We ran vdW-DF3-opt2 on Ca5Ga (P4/mmm) and found that its calculated band gap is 0.00 eV.
When FeCo₄PdPt₅Cu (Pm) is calculated with HISS (remark: doubtful: the cell isn't fully relaxed), the calculated band gap is 0.00 eV.
When the (100) facet of Ti₂VC₃ (I4/mmm) (film 6.0 angstroms in thickness) is calculated with DFT-r2SCAN, the calculated band gap is 0.00 eV.
Experiment gives ZrS2 (phase not stated) a band gap of 1.68 eV (single crystal, 298 K, indirect, E perpendicular to c, optical transmission). We ran HISS on ZrS₂ (zirconium(IV) sulfide) (Fd3̄m) and found that its calculated band gap is 1.64 eV.
We ran HSE03 on ordered Ba₀.₂₅Ca₀.₇₅MgPH (I4mm) and found that its calculated band gap is 1.63 eV.
When the (001) facet of AuAl₈ (I4/mmm) (film 6.0 angstroms in thickness) is calculated with HSE03, the calculated band gap is 0.00 eV.
When the (100) facet of Y₈ZnAl₂ (C2/m) (film 8.8 angstroms in thickness) is calculated with DFT-HSE06, the calculated band gap is 0.00 eV.
We ran DFT-PBEsol on the (100) facet of ordered In₀.₈Al₀.₂N (I4̄m2) (film 3.4 angstroms in thickness) (remark: doubtful: the cells may differ in a second way, such as a distortion that only some of them made, so their differences needn't come from the stated change) and found that its calculated band gap is 0.94 eV.
We ran DFT-HSE06 on the (100) facet of ScNbSi (P4/nmm) (film 9.6 angstroms in thickness) and found that its calculated band gap is 0.00 eV.
We ran TPSS on a two-dimensional crystal of ordered In₀.₅Al₀.₁₂₅Ga₀.₃₇₅S₀.₇₅Se₀.₂₅ and found that its calculated band gap is 2.10 eV.
When the (001) surface of Fe2IrRh6 (C2/m) (12.9 Å film) is calculated with DFT-HSE06, the calculated band gap is 0.00 eV.
We ran DFT-HSE06 on the (001) facet of AgSn₂Bi (Cmcm) (film 17.1 angstroms in thickness) and found that its calculated band gap is 0.00 eV.
When a two-dimensional crystal of GaGeSe (R3̄m) (2-layer slab) is calculated with HSE06+D3, the calculated band gap is 1.24 eV.
We ran DFT-PBEsol on Li₄AgCu (Amm2) and found that its calculated band gap is 0.00 eV.
We ran DFT-HSE06 on the (100) facet of FrLiPo (P4/nmm) (film 7.7 angstroms in thickness) and found that its calculated band gap is 1.87 eV.
We ran DFT-HSE06 on the (110) facet of V₅WRu₄ (P4/mmm) (film 6.3 angstroms in thickness) and found that its calculated band gap is 0.00 eV.
When ScAl₂GaO₆ (R3) is calculated with DFT (LDA), the calculated band gap is 4.92 eV.
We ran DFT-HSE06 on a (001)-oriented slab of LiCaAs (around 8 angstroms thick, outermost calcium swapped out for strontium) and found that its calculated band gap is 0.81 eV.
We ran HSE06+D3(BJ) on Pt₃TaTeSe₇ (Pm) and found that its calculated band gap is 0.00 eV.
We ran DFT-HSE06 on the (110) facet of TiVO₄ (Pmma) (film 4.0 angstroms in thickness) (remark: doubtful) and found that its calculated band gap is 0.79 eV.
We ran HISS+SOC on a two-dimensional crystal of NaTaBr₆ (C2/m) (2-layer slab) and found that its calculated band gap is 3.34 eV.
We ran M06-2X on MgZrN₂ (R3̄m) and found that its calculated band gap is 4.82 eV.
When a (010)-oriented slab of Ag₂AlF₅ (about 14 Å thick, orientation given in the ordered crystal's axes, with hydrogen in place of the outermost fluorine) is calculated with DFT-HSE06, the calculated band gap is 2.54 eV.
We ran HISS on the (110) facet of Ga₂Si₂O₇ (C2/m) (film 9.7 angstroms in thickness) and found that its calculated band gap is 6.10 eV.